isolated Ru adatom on Mo(110) with 25% Ga in the top layer; GGA-PBEsol (remark: not checked against measurements; the added element's arrangement is assumed); adatom migration barrier for hopping in the most favorable direction 1.017 eV; adatom–substrate atom exchange barrier 0.816 eV
P42/nmc tetragonal HfO2 containing 12.5% gallium and 12.5% tantalum on the metal sites, σ = 0, single SQS configuration, Hf24Ga4Ta4O64; HSE (remark: not checked against measurements; the tetragonal cell is distorted, and is tetragonal only on average); calculated band gap Eg (counting any defect levels) 5.64 eV
an extra Au atom in amorphous Cu50Ta50, relaxed from the largest voids, mean over sites; RPBE on r2SCAN geometries (remark: not checked against measurements; a learned potential made the glass); formation energy with μ_Au = E(bulk Au) 0.30 eV; transition-state solution energy for the easiest hop, relative to bulk gold 1.55 eV
Ta(110) with Pb in a quarter of its top layer; GGA-PBEsol (remark: the added element's arrangement is assumed); E_vac − EF 4.28 eV
transition state of the gas-phase ligand exchange Ir(MeCp)(chd) + AlCl3 → Ir(chd)Cl + Al(MeCp)Cl2, singlet path, step 1 of 2; chd: 1,3-cyclohexadiene; ωB97X-D3(BJ); imag. freq. (abs. value) 102 1/cm; Hirshfeld partial charge summed over the first reactant's atoms 0.33 e
gas-phase reaction SnH2Br2 → SnHBr2 + H; r2SCAN-D4//PBE0-D3(BJ); ΔH_diss(298 K) of the bond 279.4 kJ/mol
gas-phase reaction Zr(iPr)Cl3 → ZrHCl3 + propene; ωB97M(2)//PBE0-D3(BJ) (remark: not checked against measurements); ΔH(298 K) of reaction 128.3 kJ/mol
reaction AlH2* + CuI* → AlH2I* + Cu* on Cu(111); harmonic transition-state theory on optB88-vdW//rev-vdW-DF2 (remark: the same calculation in rev-vdW-DF2 missed its lab check on barriers; close to its periodic image, so may depend on the cell's size; a lower minimum than the products' lies just after the saddle); log10 of the site-normalized backward rate constant in s⁻¹ at unit coverages, 300 °C 12.8